With CHGNet 0.3.0 (machine-learned potential), we obtain for VGe$_{2}$ (vanadium digermanide) (space group P6$_{2}$22) an E − E(MoSi$_{2}$-type) of -36.23 meV per atom.